DFT results

ordered Mg0.25Cd0.5Hg0.25Te (No. 6) by r²SCAN → electron effective mass 0.09 mₑ
TiNbN2 (No. 25) by PET-MAD-S 1.6 (machine-learned potential) → G_Hill 213.8 GPa, E_Hill 502.5 GPa, Voigt-Reuss-Hill Poisson ratio ν_VRH 0.175, longitudinal wave velocity of the polycrystalline aggregate 8.911 km s⁻¹, polycrystalline transverse sound velocity 5.593 km s⁻¹, elastic-constant Debye temperature T_D 844.0 K
yttrium(III) selenide (Y2Se3) (No. 11) by HISS → computed band gap 2.37 eV
Ru2RhCo (P2/m) by PBEsol → intrinsic resistivity at 300 K 8.3 uOhm cm
Sb3AlN3P (No. 156) by SCAN+rVV10 → formation enthalpy 0.36 eV per atom
OsHBr6 (No. 12) by r2SCAN+D3(BJ) → shortest bond length from Os to its first coordination sphere 2.436 Å, longest Os–neighbour distance in the first coordination sphere 2.525 Å
ordered Mg0.75Zn0.25S0.25Te0.75 (No. 160) by mBEEF → volume per atom 29.6 Å³ per atom
Na2HOCl (No. 11) by r²SCAN → avg. 1NN shell distance (Na site) 2.461 Å
Ti2V3Cu (No. 166) by PBEsol → volume per atom 14.0 Å³ per atom
Nb4Ru3Al (P4/mmm) by HSE06 → formation enthalpy -0.33 eV per atom
ordered Hg0.75Zn0.25S0.5Te0.5 (No. 25), biaxial ε_∥ = -1.2%, (001) plane by PBEsol → volume per atom 27.8 Å³ per atom
ordered Mg0.5Cd0.5S (No. 160), biaxial ε_∥ = +1.5%, (0001) plane by LDA → computed lowest direct band-gap energy E_dir 1.787 eV